| Compound | System | Functional | Remark | Result |
|---|---|---|---|---|
| C dangling bond (backed by three C, a C on a Si site of the top layer) with added NH2 near the interface of SiO2 on the polar faces of 4H-SiC (model 4) | 1.1 Å deep in 4H-SiC, interface 1, Si-face (0001) 4H-SiC/SiO2 | DFT-HSE06 | one site in one model; the site was built around H, so may be tight; a lower structure may be missing; its depth differs with its charge; not checked against measurements | binding energy with respect to a gas-phase NH2 radical, positive when bound, with charge q = 0 before and after 3.19 eV; binding energy (positive if bound) relative to a free NH2 radical (Fermi level at mid-gap of 4H-SiC) 3.19 eV; binding energy (positive if bound) relative to a free NH2 radical (Fermi level at the CBM of 4H-SiC) 3.19 eV |
| Ge dangling bond (backed by three O) with added NH2 near the interface of GeO2 on Ge(001) | 3.6 Å into the a-GeO2 from interface 2 | DFT-HSE06 | one site in one model; the site was built around H, so may be tight; a lower structure may be missing; not checked against measurements | ΔE_b (positive if bound) relative to a free NH2 radical for E_F = E_VBM(Ge) 3.52 eV; binding energy of NH2 relative to the free radical (positive = bound), Fermi energy at the Ge conduction band edge 3.51 eV |